First-principles data

Calculations on one Mo atom on free-standing pristine monolayer 1H-MoS2, at 6% biaxial tension (at the transition state for passing through) with r²SCAN+rVV10 yield a distance from the sheet's mid-plane of 1.89 Å, a Bader charge of Mo of 0.96 e, a Hirshfeld moment of Mo of 1.63 μB, a net spin moment of 2 μB, a shortest Mo-S distance of 2.29 Å and a shortest Mo-Mo distance of 2.32 Å. Calculations on one Sb atom on free-standing pristine monolayer h-BN (at the transition state for passing through) with r²SCAN+rVV10 yield a distance from the sheet's mid-plane of 0.08 Å, a Bader charge of Sb of 0.69 e, a Hirshfeld moment of Sb of 0.59 μB, a net spin moment of 1 μB, a shortest Sb-N distance of 2.02 Å and a shortest Sb-B distance of 2.10 Å. Calculations on one Hf atom on free-standing pristine monolayer 1H-WSe2 (at its deepest site) with r²SCAN+rVV10 (remark: a lower state that displaces an atom of the sheet isn't counted) yield a distance from the sheet's mid-plane of 0.00 Å, a Bader charge of Hf of 1.63 e, a Hirshfeld moment of Hf of 0.00 μB, a net spin moment of 0 μB, a shortest Hf-Se distance of 2.50 Å and a shortest Hf-W distance of 2.51 Å. With r²SCAN+rVV10, we obtain for one Ta atom on free-standing pristine monolayer 1T-ZrS2 (at the transition state for passing through) a distance from the sheet's mid-plane of 0.91 Å, a Bader charge of Ta of 1.43 e, a shortest Ta-S distance of 2.27 Å, a shortest Ta-Zr distance of 2.84 Å and a deformation energy of the sheet of 5.80 eV. With r²SCAN+rVV10, we obtain for single Sb atom on free-standing ML 1T-SnS2 with a top-bottom S vacancy pair at the shortest possible separation (at the saddle point for penetration through the sheet) a distance from the sheet's mid-plane of 0.20 Å, a Bader charge of Sb of 0.27 e, a shortest Sb-Sn distance of 2.75 Å and a deformation energy of the sheet of 2.63 eV. Calculations on single Hf atom on freestanding 1H-MoS2 monolayer with two adjacent S column vacancies (four S atoms missing) (at the saddle point for penetration through the sheet) with r²SCAN+rVV10 yield a distance from the sheet's mid-plane of 0.42 Å, a Bader charge of Hf of 1.54 e, a Hirshfeld moment of Hf of 0.15 μB, a net spin moment of 0 μB, a shortest Hf-Mo distance of 2.44 Å and a shortest Hf-S distance of 2.57 Å. With r²SCAN+rVV10, we obtain for one Sc atom on free-standing pristine monolayer 1T-PtS2 (where it lands) (remark: this method missed its lab check) a distance from the sheet's mid-plane of 1.55 Å. Calculations on single Sr atom on freestanding pristine monolayer PtS2 in the 1T phase (at the site where it adsorbs) with r²SCAN+rVV10 (remark: this method missed its lab check) yield a distance from the sheet's mid-plane of 2.78 Å. Calculations on one Re atom on free-standing graphene with a V_1 defect (single C vacancy) (at the saddle point for penetration through the sheet) with r²SCAN+rVV10 yield a distance from the sheet's mid-plane of 0.32 Å, a Bader charge of Re of 1.21 e, a Hirshfeld moment of Re of 1.76 μB, a net spin moment of 3 μB, a shortest Re-C distance of 1.82 Å and a deformation energy of the sheet of 3.20 eV. With r²SCAN+rVV10, we obtain for one Ar atom on free-standing monolayer h-BN with a four-atom hole (one N and its three neighbours) whose 6 rim atoms are replaced by O (at the transition state for passing through) a distance from the sheet's mid-plane of 0.05 Å, a lateral distance from the defect's centre of 0.02 Å, a Bader charge of Ar of 0.00 e, a shortest distance from the guest Ar to the sheet's O of 2.63 Å, a widening of the opening (mean in-plane move of the nearest atoms away from the guest) of 0.06 Å and a largest displacement of an atom of the sheet of 0.51 Å. With r²SCAN+rVV10, we obtain for one Ar atom on unsupported monolayer graphene containing a six-atom ring vacancy with substitutional N at its 6 edge sites (at its physisorption site) a distance from the sheet's mid-plane of 2.14 Å, a lateral distance from the defect's centre of 0.04 Å, a Bader charge of Ar of -0.01 e, a shortest distance from the guest Ar to the sheet's N of 3.53 Å, a largest displacement of an atom of the sheet of 0.01 Å and a net spin moment of 0.00 μB. Calculations on single Ag atom on freestanding pristine monolayer GaS (at the site where it adsorbs) with r²SCAN+rVV10 (remark: this method missed its lab check) yield a distance from the sheet's mid-plane of 4.24 Å.